F atom transfer from adsorbed CCCC(CF2)O to the Al-terminated θ-CuAl2(001) surface, leaving CCCC(CF)O*
functional: r²SCAN+rVV10//rev-vdW-DF2
remark: the same calculation in rev-vdW-DF2 missed its lab check
forward barrier Ea,fwd, referenced to the adsorbed reactant: 0.40 eV

carbon (C) (Fd-3m, #227), intrinsic-type stacking fault on the (111) plane, normal strain of −3% across the plane (negative = compressive), σ⊥ held at the resulting value and its work included, one per 46 Å in a periodic cell
functional: TASK on r²SCAN geometries
remark: not checked against measurements
computed reference band gap, defect-free bulk: 4.274 eV

tantalum nitride (TaN) (P-6m2, #187), isolated [10-10] nanowire with a diameter of 0.73 nm, made, 20-atom Ta10N10 repeat unit
functional: r²SCAN
remark: magnetic here, unlike the bulk, perhaps spuriously
Fermi-level density of states D(EF) after broadening (EF lying in the energy gap): 0.0236 states/(eV atom)

clean Cu(111), reaction [C4H9S]* + Si2Cl6 → Cl* + [C4H9S]Si(SiCl3)Cl2 at a full inhibitor layer of butanethiol (bound by BuSH → C4H9S* + ½ H2; 6.1 per nm²), less one molecule per cell,, A = 1.48 nm², P = 10 Pa
functional: transition-state theory on r²SCAN+rVV10
remark: not checked against measurements; with estimated vibrations
log10 of net reaction events per site per second at 250 °C, disregarding competing reactions: -15.6
log10 of net reaction events per site per second at 400 °C, disregarding competing reactions: -12.1
log10 of net reaction events per site per second at 550 °C, disregarding competing reactions: -9.9